Computed values

B2NP (space group No. 31) by DFT-r2SCAN → calculated direct band gap 0.990 eV
V2Re7 (space group No. 164), (0001)-plane biaxial strain: -2.4% by DFT-HSE06 → volume 13.9 Å³ per atom